DFT results

Q: What does DFT (r2SCAN) give for hexagonal Ga2S3 in P61?
A: The r.m.s. amplitude of thermal vibration of Ga along the c-axis at T = 298 K is 0.099 Å, the r.m.s. amplitude of thermal vibration of Ga transverse to the c-axis at T = 298 K is 0.102 Å, the r.m.s. amplitude of thermal vibration of S along the c-axis at T = 298 K is 0.106 Å and the r.m.s. amplitude of thermal vibration of S transverse to the c-axis at T = 298 K is 0.107 Å.

Q: What does r2SCAN+U give for In2AlVO6 in R3?
A: The r.m.s. amplitude of thermal vibration of O along the c-axis at T = 298 K is 0.076 Å and the r.m.s. amplitude of thermal vibration of O transverse to the c-axis at T = 298 K is 0.069 Å.

Q: What does DFT (r2SCAN) give for Ba3In2(PO4)4 in P21/c?
A: The rms displacement of Ba along the a axis at 298 K is 0.099 Å, the √⟨u_b²⟩ of Ba at 298 K is 0.104 Å, the r.m.s. amplitude of thermal vibration of Ba along the c-axis at T = 298 K is 0.095 Å, the rms displacement of In along the a axis at 298 K is 0.076 Å, the √⟨u_b²⟩ of In at 298 K is 0.072 Å and the r.m.s. amplitude of thermal vibration of In along the c-axis at T = 298 K is 0.074 Å.

Q: What does DFT (r2SCAN) give for M-gadolinium tantalate?
A: The rms displacement of Gd along the a axis at 298 K is 0.064 Å, the √⟨u_b²⟩ of Gd at 298 K is 0.063 Å, the r.m.s. amplitude of thermal vibration of Gd along the c-axis at T = 298 K is 0.066 Å, the rms displacement of Ta along the a axis at 298 K is 0.059 Å, the √⟨u_b²⟩ of Ta at 298 K is 0.063 Å and the r.m.s. amplitude of thermal vibration of Ta along the c-axis at T = 298 K is 0.054 Å.